compound	space group	system	theory	remark	result
monoclinic VNiGe(001)	P2₁/m, no. 11	13.4 Å film	r2SCAN	-	average nearest-neighbor distance 2.411 Å; film thickness (nucleus to nucleus) 11.50 Å; closest atom–atom distance 2.310 Å
tetragonal Zr₃Fe₂Ir	P4/mmm, no. 123	-	r2SCAN	-	formation energy per atom -0.4 eV/atom
tetragonal LaSc₂Zn	P4/mmm, no. 123	neutral vacant lanthanum site (Va_La), 32-atom cell	r²SCAN+D3(BJ)	-	D(E) averaged from about 0.4 eV below to about 0.4 eV above E_F 1.160 states/eV per atom
MgZnSe2	I-42d	-	PBEsol	-	θ_D^el 251.2 K
monoclinic Li₄Ba₂Cd₄SiGe₃	Cm, no. 8	-	PET-OMat-S (machine-learned potential)	-	formation energy per atom -0.4 eV/atom
SnGe4S4Te	R3m	-	r2SCAN	-	theoretical E_gap 0.3 eV
monoclinic Ni₄ZnO₅(100)	C2/m, no. 12	4.3 Å film	r2SCAN	not the ground state; doubtful	specific surface energy 2.4 J/m2
D022 Pd₃In	-	-	WC	-	D(E) averaged from about 0.4 eV below to about 0.4 eV above E_F 0.590 states/eV per atom
tetragonal AuPb₃(101)	I-42m, no. 121	8.0 Å film	HSE06	doubtful: it includes the strain energy of another functional's geometry	specific surface energy 0.4 J/m2
Ti2NiP	P21/m	-	N12	-	cell volume per atom 13 Å³/atom
trigonal YPd₃AuB	P-31m, no. 162	neutral palladium on the yttrium site (Pd_Y) (18-fold site), 36-atom cell	PBEsol	-	D(E) averaged from about 0.4 eV below to about 0.4 eV above E_F 0.341 states/eV per atom
tetragonal HfRuPdGa	I-4m2, no. 119	zirconium-on-hafnium substitution (Zr_Hf), 1 in 8	HSE06	doubtful: it includes the strain energy of another functional's geometry	substitution energy E_sub 0.1 eV